{"formula": "α-titanium", "sg": "P6₃/mmc, hexagonal", "case": "Mn_Ti–V_Ti pair, lowest-energy state along the hop path", "xc": "RPBE", "local moment on the solute [μB]": 3.2, "change in the total moment from the defect [μB]": 2.9}